When a H_{i}^× center in mercury manganese fluoride HgMnF6 [R-3, rhombohedral] (32-atom simulation cell, with respect to the elemental phases) is calculated with DFT-LDA (remark: doubtful: it includes the strain energy of another functional's geometry), the E_form is -0.89 eV.

When a V_{Y}^× center in magnesium yttrium scandium carbide MgY2ScC [P4/mmm, tetragonal] (30-atom simulation cell, with respect to the elemental phases) is calculated with DFT-LDA (remark: doubtful: it includes the strain energy of another functional's geometry), the E_form is 3.72 eV.

We ran TM on an Au_{As}^× center (site 1 of 2) in strontium gold arsenide Sr8AuAs5 [I-4, tetragonal] (28-atom simulation cell, with respect to the elemental phases) (remark: doubtful: it includes the strain energy of another functional's geometry) and found that its E_form is 2.36 eV.

When a H_{i}^× center in ordered Si0.5Sn0.375Ge0.125 [P-43m, cubic] (32-atom simulation cell, with respect to the elemental phases) is calculated with PET-OMat-S (machine-learned potential), the E_form is 0.92 eV.